With r²SCAN+U, we obtain for V$_7$AlBa$_{24}$O$_{40}$ [I-4m2] a crystallographic density D$_x$ of 5.72 g/cc and an energy relative to competing phases of -3 meV per atom.

Calculations on Nb$_2$ZrC$_3$ [C2/m] with r2SCAN yield a crystallographic density D$_x$ of 7.35 g/cc, an energy relative to competing phases of 8 meV per atom, a cohesive energy per atom of 7.66 eV atom⁻¹ and an electronic DOS g(E$_F$) of 0.29 per eV per atom.

With r2SCAN, we obtain for dititanium nitride [P4/nmm] a crystallographic density D$_x$ of 4.98 g/cc, an energy relative to competing phases of 86 meV per atom, a cohesive energy per atom of 6.09 eV atom⁻¹ and an electronic DOS g(E$_F$) of 0.46 per eV per atom. In the lab, Ti2N (P42/mnm) shows a density of 4.913 g/cm³ (X-ray density).

With r²SCAN+rVV10, we obtain for Ti2WIn [P4/mmm] a crystallographic density D$_x$ of 9.50 g/cc, an energy relative to competing phases of -35 meV per atom, a cohesive energy per atom of 5.44 eV atom⁻¹ and an electronic DOS g(E$_F$) of 0.59 per eV per atom.

With LDA, we obtain for CsCl-type osmium monosilicide a crystallographic density D$_x$ of 14.57 g/cc, an energy relative to competing phases of 13 meV per atom and an electronic DOS g(E$_F$) of 0.14 per eV per atom. When it is measured, the density is 13.98 g/cm³ (CsCl type).

Calculations on scandium chromite [Pnma] with r²SCAN+U yield a crystallographic density D$_x$ of 4.83 g/cc and an energy relative to competing phases of 23 meV per atom.

Calculations on Al$_8$C$_3$N$_4$ [R-3m] with r2SCAN yield a crystallographic density D$_x$ of 3.10 g/cc, an energy relative to competing phases of 116 meV per atom, a cohesive energy per atom of 5.57 eV atom⁻¹ and an electronic DOS g(E$_F$) of 0.09 per eV per atom. In experiments on it, the density is 3.05 g/cm³.

With r2SCAN, we obtain for Zn$_3$Pd$_{20}$P$_6$ [Fm-3m] a crystallographic density D$_x$ of 9.74 g/cc, an energy relative to competing phases of 43 meV per atom, a cohesive energy per atom of 4.16 eV atom⁻¹ and an electronic DOS g(E$_F$) of 0.35 per eV per atom.

Calculations on Ti$_5$Si$_2$C$_3$ MAX phase with r2SCAN yield a crystallographic density D$_x$ of 4.46 g/cc, an energy relative to competing phases of 13 meV per atom, a cohesive energy per atom of 6.46 eV atom⁻¹ and an electronic DOS g(E$_F$) of 0.28 per eV per atom.

With r²SCAN+rVV10, we obtain for In$_3$CuCa [Pnma] a crystallographic density D$_x$ of 6.58 g/cc, an energy relative to competing phases of 42 meV per atom, a cohesive energy per atom of 3.20 eV atom⁻¹ and an electronic DOS g(E$_F$) of 0.30 per eV per atom.

With r2SCAN, we obtain for GaMn$_6$ZrGe$_5$ [P-6m2] a crystallographic density D$_x$ of 7.68 g/cc, an energy relative to competing phases of 27 meV per atom, a cohesive energy per atom of 3.91 eV atom⁻¹ and an electronic DOS g(E$_F$) of 0.23 per eV per atom.

With r²SCAN+U, we obtain for nickel antimonate [P4$_2$/mnm] a crystallographic density D$_x$ of 6.58 g/cc and an energy relative to competing phases of -163 meV per atom.

Calculations on GdAg3Br6 [C2] with r²SCAN+rVV10 yield a crystallographic density D$_x$ of 5.69 g/cc, an energy relative to competing phases of 23 meV per atom and a cohesive energy per atom of 3.34 eV atom⁻¹.

With r2SCAN, we obtain for TaCoSr$_4$O$_8$ [Cmmm] a crystallographic density D$_x$ of 6.35 g/cc, an energy relative to competing phases of -29 meV per atom and a cohesive energy per atom of 5.94 eV atom⁻¹.

With rev-vdW-DF2, we obtain for Zr$_7$GeMo$_{16}$O$_{64}$ [C2/m] a crystallographic density D$_x$ of 3.88 g/cc and an energy relative to competing phases of 24 meV per atom.

Calculations on Ta$_4$TiN$_5$ [I4/m] with r2SCAN yield a crystallographic density D$_x$ of 13.38 g/cc, an energy relative to competing phases of 249 meV per atom, a cohesive energy per atom of 7.27 eV atom⁻¹ and an electronic DOS g(E$_F$) of 0.29 per eV per atom.